Computed values

Within r2SCAN+D3(BJ), the (11-20) facet of KInSbH (space group R3m, #160) (6.8 Å thick) is found to have a conduction band minimum below the vacuum level of 3.22 eV.
Within DFT (PBEsol), the (0 0 1) facet of BaTiS4 (space group C2/c, #15) (13.9 Å thick) is found to have a conduction band minimum below the vacuum level of 3.98 eV.
Within HISS, the (1 0 0) facet of ordered Mg0.75Zn0.25O (space group P4/nmm, #129) (4.5 Å thick) is found to have a conduction band minimum below the vacuum level of 2.79 eV.
The (0 1 0) facet of beta-UCdO4 (14.1 Å thick) was studied in hybrid DFT (HSE06), where its conduction band minimum below the vacuum level equals 3.93 eV.